Simulation summary

* RbK2(CO3)2 [R-3m, rhombohedral]: DFT-r2SCAN Rb 4p PDOS per atom integrated over occupied states 6.0, normalized first moment of the occupied Rb 4p projected density of states about EF -9.38 eV, K 3p PDOS per atom integrated over occupied states 6.0, normalized first moment of the occupied K 3p projected density of states about EF -12.17 eV, C 2p PDOS per atom integrated over occupied states 1.3, normalized first moment of the occupied C 2p projected density of states about EF -5.94 eV
* Np2H2TeS [P-3m1, trigonal]: DFT-r2SCAN Np 6d PDOS per atom integrated over occupied states 2.1, Np 5f PDOS per atom integrated over occupied states 4.2, centre of gravity of the occupied Np 5f states with respect to the top of the valence band -0.42 eV, H 1s PDOS per atom integrated over occupied states 1.1, centre of gravity of the occupied H 1s states with respect to the top of the valence band -3.64 eV, Te 5s PDOS per atom integrated over occupied states 1.6
* Sc4CoIr [C2/c, monoclinic]: DFT-r2SCAN Sc 3d PDOS per atom integrated over occupied states 1.8, normalized first moment of the occupied Sc 3d projected density of states about EF -1.93 eV, Co 3d PDOS per atom integrated over occupied states 8.0, normalized first moment of the occupied Co 3d projected density of states about EF -1.85 eV, Ir 5d PDOS per atom integrated over occupied states 8.2, normalized first moment of the occupied Ir 5d projected density of states about EF -3.04 eV
* Ba3GaPu2O9 [P3, trigonal]: r2SCAN+U Ba 5p PDOS per atom integrated over occupied states 5.9, centre of gravity of the occupied Ba 5p states with respect to the top of the valence band -11.77 eV, Ga 4s PDOS per atom integrated over occupied states 0.6, centre of gravity of the occupied Ga 4s states with respect to the top of the valence band -6.04 eV, Ga 4p PDOS per atom integrated over occupied states 0.8, centre of gravity of the occupied Ga 4p states with respect to the top of the valence band -3.96 eV
* Ra6Ru3O12Cl2 [P-3m1, trigonal]: DFT-r2SCAN Ru 4d PDOS per atom integrated over occupied states 5.7, centre of gravity of the occupied Ru 4d states with respect to the top of the valence band -4.38 eV, O 2p PDOS per atom integrated over occupied states 5.1, centre of gravity of the occupied O 2p states with respect to the top of the valence band -3.36 eV, Cl 3p PDOS per atom integrated over occupied states 5.8, centre of gravity of the occupied Cl 3p states with respect to the top of the valence band -3.71 eV
* Ti2CuB2 [Cmmm, orthorhombic]: DFT-r2SCAN Ti 3d PDOS per atom integrated over occupied states 2.9, normalized first moment of the occupied Ti 3d projected density of states about EF -2.12 eV, Cu 3d PDOS per atom integrated over occupied states 9.6, normalized first moment of the occupied Cu 3d projected density of states about EF -3.46 eV, B 2p PDOS per atom integrated over occupied states 2.7, normalized first moment of the occupied B 2p projected density of states about EF -4.03 eV
* C13H17NOS [P-1]: r2SCAN+rVV10 N 2p PDOS per atom integrated over occupied states 3.1, centre of gravity of the occupied N 2p states with respect to the top of the valence band -5.67 eV, S 3p PDOS per atom integrated over occupied states 4.4, centre of gravity of the occupied S 3p states with respect to the top of the valence band -1.33 eV
* Sc8NiCu2 [C2/m, monoclinic]: DFT-r2SCAN Sc 3d PDOS per atom integrated over occupied states 1.9, normalized first moment of the occupied Sc 3d projected density of states about EF -1.29 eV, Ni 3d PDOS per atom integrated over occupied states 8.8, normalized first moment of the occupied Ni 3d projected density of states about EF -2.34 eV, Cu 3d PDOS per atom integrated over occupied states 9.6, normalized first moment of the occupied Cu 3d projected density of states about EF -3.49 eV
* AuZnSn2 [R3m, rhombohedral]: DFT-r2SCAN Sn 5p PDOS per atom integrated over occupied states 2.7, normalized first moment of the occupied Sn 5p projected density of states about EF -2.97 eV
* Zr2TiIn [C2/m]: DFT-r2SCAN Zr 4d PDOS per atom integrated over occupied states 3.1, normalized first moment of the occupied Zr 4d projected density of states about EF -1.43 eV, Ti 3d PDOS per atom integrated over occupied states 2.8, normalized first moment of the occupied Ti 3d projected density of states about EF -1.09 eV, In 5s PDOS per atom integrated over occupied states 1.1, normalized first moment of the occupied In 5s projected density of states about EF -6.12 eV
* Sr4BiO(PO4)3 [P21/m, monoclinic]: DFT-r2SCAN Bi 6s PDOS per atom integrated over occupied states 1.9, centre of gravity of the occupied Bi 6s states with respect to the top of the valence band -7.86 eV, Bi 6p PDOS per atom integrated over occupied states 1.3, centre of gravity of the occupied Bi 6p states with respect to the top of the valence band -3.33 eV, P 3p PDOS per atom integrated over occupied states 1.0, centre of gravity of the occupied P 3p states with respect to the top of the valence band -5.24 eV
* Dy2Pd2Pb [P4/mbm, tetragonal]: DFT-r2SCAN Pb 6p PDOS per atom integrated over occupied states 2.8, normalized first moment of the occupied Pb 6p projected density of states about EF -2.56 eV
* La2NiPtSi4 [Amm2, orthorhombic]: DFT-r2SCAN La 5d PDOS per atom integrated over occupied states 2.3, normalized first moment of the occupied La 5d projected density of states about EF -2.73 eV, La 4f PDOS per atom integrated over occupied states 0.2, normalized first moment of the occupied La 4f projected density of states about EF -2.13 eV, Ni 3d PDOS per atom integrated over occupied states 8.9, normalized first moment of the occupied Ni 3d projected density of states about EF -1.91 eV
* LiDyGe [P-62m, hexagonal]: DFT-r2SCAN Dy 5d PDOS per atom integrated over occupied states 2.0, normalized first moment of the occupied Dy 5d projected density of states about EF -2.06 eV, Ge 4s PDOS per atom integrated over occupied states 1.4, normalized first moment of the occupied Ge 4s projected density of states about EF -8.04 eV, Ge 4p PDOS per atom integrated over occupied states 3.5, normalized first moment of the occupied Ge 4p projected density of states about EF -1.73 eV
* Nb2W3B2 [C2/m, monoclinic]: DFT-r2SCAN Nb 4d PDOS per atom integrated over occupied states 4.1, normalized first moment of the occupied Nb 4d projected density of states about EF -2.79 eV, W 5d PDOS per atom integrated over occupied states 4.9, normalized first moment of the occupied W 5d projected density of states about EF -3.06 eV, B 2p PDOS per atom integrated over occupied states 2.6, normalized first moment of the occupied B 2p projected density of states about EF -4.20 eV
* Ti5Rh6Ge [P2/m, monoclinic]: DFT-r2SCAN Ti 3d PDOS per atom integrated over occupied states 2.8, normalized first moment of the occupied Ti 3d projected density of states about EF -2.42 eV, Rh 4d PDOS per atom integrated over occupied states 8.3, normalized first moment of the occupied Rh 4d projected density of states about EF -3.31 eV, Ge 4s PDOS per atom integrated over occupied states 1.4, normalized first moment of the occupied Ge 4s projected density of states about EF -9.96 eV
* Sr2In7Ge [P-4m2]: DFT-r2SCAN Ge 4p PDOS per atom integrated over occupied states 2.8, normalized first moment of the occupied Ge 4p projected density of states about EF -2.93 eV
* Sr2FeGa3 [P63/mmc, hexagonal]: DFT-r2SCAN Fe 3d PDOS per atom integrated over occupied states 6.6, normalized first moment of the occupied Fe 3d projected density of states about EF -2.66 eV, Ga 4s PDOS per atom integrated over occupied states 1.4, normalized first moment of the occupied Ga 4s projected density of states about EF -5.92 eV, Ga 4p PDOS per atom integrated over occupied states 2.7, normalized first moment of the occupied Ga 4p projected density of states about EF -2.16 eV
* Zr4Cu3Au [Pmm2, orthorhombic]: DFT-r2SCAN Zr 4d PDOS per atom integrated over occupied states 3.2, normalized first moment of the occupied Zr 4d projected density of states about EF -1.78 eV, Cu 3d PDOS per atom integrated over occupied states 9.6, normalized first moment of the occupied Cu 3d projected density of states about EF -3.47 eV, Au 5d PDOS per atom integrated over occupied states 9.5, normalized first moment of the occupied Au 5d projected density of states about EF -5.70 eV
* Y4SiI5 [C2/m, monoclinic]: r2SCAN+rVV10 Y 4d PDOS per atom integrated over occupied states 2.2, normalized first moment of the occupied Y 4d projected density of states about EF -2.97 eV, Si 3p PDOS per atom integrated over occupied states 3.2, normalized first moment of the occupied Si 3p projected density of states about EF -2.29 eV, I 5p PDOS per atom integrated over occupied states 5.3, normalized first moment of the occupied I 5p projected density of states about EF -4.88 eV
* BaErCuSe3 [Cmcm, orthorhombic]: r2SCAN+rVV10 Ba 5p PDOS per atom integrated over occupied states 6.0, centre of gravity of the occupied Ba 5p states with respect to the top of the valence band -13.12 eV, Er 5d PDOS per atom integrated over occupied states 2.0, Cu 3d PDOS per atom integrated over occupied states 9.8, centre of gravity of the occupied Cu 3d states with respect to the top of the valence band -1.91 eV, Se 4p PDOS per atom integrated over occupied states 5.0
* LaNi8P5 [Pmmn]: DFT-r2SCAN La 5d PDOS per atom integrated over occupied states 2.4, normalized first moment of the occupied La 5d projected density of states about EF -3.59 eV, La 4f PDOS per atom integrated over occupied states 0.3, normalized first moment of the occupied La 4f projected density of states about EF -2.01 eV, Ni 3d PDOS per atom integrated over occupied states 8.9, normalized first moment of the occupied Ni 3d projected density of states about EF -2.62 eV
* KPu2I6 [P-31m, trigonal]: r2SCAN+U K 3p PDOS per atom integrated over occupied states 6.0, centre of gravity of the occupied K 3p states with respect to the top of the valence band -15.19 eV, Pu 6d PDOS per atom integrated over occupied states 1.7, Pu 5f PDOS per atom integrated over occupied states 5.6, centre of gravity of the occupied Pu 5f states with respect to the top of the valence band -1.30 eV, I 5p PDOS per atom integrated over occupied states 5.3
* Ba3Cu2Ge4 [C2/m, monoclinic]: DFT-r2SCAN Ge 4p PDOS per atom integrated over occupied states 3.5, normalized first moment of the occupied Ge 4p projected density of states about EF -2.08 eV
* Ca2Cu7Al [P-4m2, tetragonal]: DFT-r2SCAN Cu 3d PDOS per atom integrated over occupied states 9.8, normalized first moment of the occupied Cu 3d projected density of states about EF -3.08 eV, Al 3p PDOS per atom integrated over occupied states 2.8, normalized first moment of the occupied Al 3p projected density of states about EF -3.01 eV
* ScZrFeCo [F-43m, cubic]: DFT-r2SCAN Sc 3d PDOS per atom integrated over occupied states 1.9, normalized first moment of the occupied Sc 3d projected density of states about EF -1.87 eV, Zr 4d PDOS per atom integrated over occupied states 3.3, normalized first moment of the occupied Zr 4d projected density of states about EF -2.09 eV, Fe 3d PDOS per atom integrated over occupied states 7.0, normalized first moment of the occupied Fe 3d projected density of states about EF -1.41 eV
* MgMnRh2 [P4/mmm, tetragonal]: DFT-r2SCAN Mn 3d PDOS per atom integrated over occupied states 5.5, normalized first moment of the occupied Mn 3d projected density of states about EF -2.70 eV, Rh 4d PDOS per atom integrated over occupied states 8.6, normalized first moment of the occupied Rh 4d projected density of states about EF -2.28 eV
* La2ZnAl2 [C2/m]: DFT-r2SCAN La 5d PDOS per atom integrated over occupied states 2.3, normalized first moment of the occupied La 5d projected density of states about EF -1.60 eV, La 4f PDOS per atom integrated over occupied states 0.1, normalized first moment of the occupied La 4f projected density of states about EF -1.02 eV, Zn 3d PDOS per atom integrated over occupied states 9.9, normalized first moment of the occupied Zn 3d projected density of states about EF -7.16 eV
* Sc3GaS2 [Immm, orthorhombic]: DFT-r2SCAN S 3p PDOS per atom integrated over occupied states 4.7, normalized first moment of the occupied S 3p projected density of states about EF -5.04 eV
* NiPt3Ga [Cmcm, orthorhombic]: DFT-r2SCAN Ni 3d PDOS per atom integrated over occupied states 8.7, normalized first moment of the occupied Ni 3d projected density of states about EF -2.04 eV, Pt 5d PDOS per atom integrated over occupied states 9.0, normalized first moment of the occupied Pt 5d projected density of states about EF -3.62 eV, Ga 4s PDOS per atom integrated over occupied states 1.2, normalized first moment of the occupied Ga 4s projected density of states about EF -7.92 eV
* MgRuAl11 [C2/m, monoclinic]: DFT-r2SCAN Ru 4d PDOS per atom integrated over occupied states 7.7, normalized first moment of the occupied Ru 4d projected density of states about EF -3.01 eV, Al 3p PDOS per atom integrated over occupied states 2.2, normalized first moment of the occupied Al 3p projected density of states about EF -4.38 eV
* Mg3Ag6In2 [C2/m, monoclinic]: DFT-r2SCAN Ag 4d PDOS per atom integrated over occupied states 9.8, normalized first moment of the occupied Ag 4d projected density of states about EF -5.17 eV, In 5s PDOS per atom integrated over occupied states 1.5, normalized first moment of the occupied In 5s projected density of states about EF -5.79 eV, In 5p PDOS per atom integrated over occupied states 3.1, normalized first moment of the occupied In 5p projected density of states about EF -2.79 eV